First-principles data

Calculations on holes in ZnAlON (space group Pca21) with HSE06 + SOC yield a highest power factor over relaxation time (300 K) of 18 ×10¹⁰ W/(m K² s), a highest power factor over relaxation time (600 K) of 36 ×10¹⁰ W/(m K² s) and a highest power factor over relaxation time (900 K) of 49 ×10¹⁰ W/(m K² s). Calculations on conduction electrons in Cu2SiS3 (space group Imm2) with r²SCAN + SOC (remark: The undoped crystal's own electrons and holes change the coefficient by 10 μV/K or more up to 10¹⁹ per cm³ at 600 K and up to 10²⁰ at 900 K, and the second set's often at heavier doping and lower temperature too. Those values hang on the gap, and on giving electrons and holes the same relaxation time. r2SCAN usually makes a gap too narrow. HSE06 gives these bands a gap of 1.14 eV) yield a highest power factor over relaxation time (with a coefficient of at least 100 microvolt per K, 600 K) of 31 ×10¹⁰ W/(m K² s). With HSE06 + SOC, we obtain for conduction electrons in IrPTe (space group P2_13) a highest power factor over relaxation time (300 K) of 3.1 ×10¹⁰ W/(m K² s), a highest power factor over relaxation time (600 K) of 8.4 ×10¹⁰ W/(m K² s) and a highest power factor over relaxation time (900 K) of 20 ×10¹⁰ W/(m K² s). With HSE06 + SOC, we obtain for electrons in K2TeS3 (space group P21/c) a highest power factor over relaxation time (300 K) of 17 ×10¹⁰ W/(m K² s), a highest power factor over relaxation time (600 K) of 23 ×10¹⁰ W/(m K² s) and a highest power factor over relaxation time (900 K) of 26 ×10¹⁰ W/(m K² s). Calculations on electrons in SrBi2O6 (space group P-31m) with HSE06 + SOC yield a highest power factor over relaxation time (300 K) of 2.7 ×10¹⁰ W/(m K² s), a highest power factor over relaxation time (600 K) of 7.2 ×10¹⁰ W/(m K² s) and a highest power factor over relaxation time (900 K) of 13 ×10¹⁰ W/(m K² s). With r²SCAN + SOC, we obtain for hole carriers in Li(NH3)B3H8 (space group Cc) (remark: The holes are so heavy that they may hop rather than move in bands, which the calculation assumes) a highest power factor over relaxation time (300 K) of 10 ×10¹⁰ W/(m K² s), a highest power factor over relaxation time (600 K) of 10 ×10¹⁰ W/(m K² s) and a highest power factor over relaxation time (900 K) of 11 ×10¹⁰ W/(m K² s). With HSE06 + SOC, we obtain for holes in tetragonal CaTiO3 (space group I4/mcm) a highest power factor over relaxation time (300 K) of 30 ×10¹⁰ W/(m K² s), a highest power factor over relaxation time (600 K) of 65 ×10¹⁰ W/(m K² s) and a highest power factor over relaxation time (900 K) of 87 ×10¹⁰ W/(m K² s). Calculations on electrons in BiAlAsO6 (space group P-31c) with r²SCAN + SOC (remark: The undoped crystal's own electrons and holes change the coefficient by 10 μV/K or more up to 10²¹ per cm³ at 300 K, up to 10²¹ at 600 K and up to 10²¹ at 900 K, and the second set's often at heavier doping and lower temperature too. Those values, of which some even have their sign reversed, hang on the overlap, and on giving electrons and holes the same relaxation time. r2SCAN can close a real gap. HSE06 gives these bands no gap) yield a highest power factor over relaxation time (300 K) of 8.1 ×10¹⁰ W/(m K² s) and a highest power factor over relaxation time (600 K) of 0.59 ×10¹⁰ W/(m K² s). Calculations on hole carriers in rhombohedral NaAsF6 (space group R-3) with r²SCAN + SOC (remark: The holes are so heavy that they may hop rather than move in bands, which the calculation assumes) yield a highest power factor over relaxation time (300 K) of 3.4 ×10¹⁰ W/(m K² s), a highest power factor over relaxation time (600 K) of 3.4 ×10¹⁰ W/(m K² s) and a highest power factor over relaxation time (900 K) of 3.1 ×10¹⁰ W/(m K² s). With HSE06 + SOC, we obtain for hole carriers in BaCdS2 (space group Pnma) a highest power factor over relaxation time (300 K) of 20 ×10¹⁰ W/(m K² s), a highest power factor over relaxation time (600 K) of 39 ×10¹⁰ W/(m K² s) and a highest power factor over relaxation time (900 K) of 49 ×10¹⁰ W/(m K² s). Calculations on conduction electrons in Sb2SeS2 (space group Pnma) with HSE06 + SOC yield a highest power factor over relaxation time (300 K) of 40 ×10¹⁰ W/(m K² s), a highest power factor over relaxation time (600 K) of 82 ×10¹⁰ W/(m K² s) and a highest power factor over relaxation time (900 K) of 110 ×10¹⁰ W/(m K² s). Calculations on holes in SrLa4Al4TiO15 (space group Cmmm) with HSE06 + SOC yield a highest power factor over relaxation time (300 K) of 26 ×10¹⁰ W/(m K² s), a highest power factor over relaxation time (600 K) of 47 ×10¹⁰ W/(m K² s) and a highest power factor over relaxation time (900 K) of 61 ×10¹⁰ W/(m K² s). With r²SCAN + SOC, we obtain for hole carriers in CaLaAl3O7 (space group P2_1) (remark: The holes are so heavy that they may hop rather than move in bands, which the calculation assumes) a highest power factor over relaxation time (300 K) of 6.8 ×10¹⁰ W/(m K² s), a highest power factor over relaxation time (600 K) of 9.2 ×10¹⁰ W/(m K² s) and a highest power factor over relaxation time (900 K) of 9.7 ×10¹⁰ W/(m K² s). Calculations on conduction electrons in K2ZnGe2O6 (space group C222_1) with r²SCAN + SOC yield a highest power factor over relaxation time (300 K) of 2.7 ×10¹⁰ W/(m K² s), a highest power factor over relaxation time (600 K) of 7.4 ×10¹⁰ W/(m K² s) and a highest power factor over relaxation time (900 K) of 14 ×10¹⁰ W/(m K² s). Calculations on hole carriers in SiO2 (space group Ibam) with HSE06 + SOC yield a highest power factor over relaxation time (300 K) of 20 ×10¹⁰ W/(m K² s), a highest power factor over relaxation time (600 K) of 27 ×10¹⁰ W/(m K² s) and a highest power factor over relaxation time (900 K) of 28 ×10¹⁰ W/(m K² s). Calculations on electrons in La4N2S3 (space group Pnnm) with HSE06 + SOC yield a highest power factor over relaxation time (with a coefficient of at least 100 microvolt per K, 300 K) of 5.0 ×10¹⁰ W/(m K² s).